{"formula": "monoclinic Na3CeSm2S6 (sodium cerium samarium sulfide)", "sg": "C2/m", "xc": "r²SCAN", "net moment μ_net not counting the samarium 4f electrons [μB per formula unit]": 1, "magnetic polarization J without the 4f moments of samarium [T]": 0.040}
{"formula": "CeSm3N4", "sg": "Cmmm", "xc": "r²SCAN", "net moment μ_net not counting the samarium 4f electrons [μB per formula unit]": 0.00}